Computed values

compound & system & theory & remark & change in slab spin moment due to the molecular overlayer (ferromagnetic state) [μB per molecule] \\
\hline
bare Ni(111) substrate & ordered monolayer of the phosphonic acid C11H25O4P (R-PO(OH)2 → RPO3H* + ½ H2, R = 11-hydroxyundecyl), 4.81 molecules per nm², 1 per cell & optB88-vdW on rev-vdW-DF2 geometries & not checked against measurements; uncertain by about 0.2 μB & 0.2 \\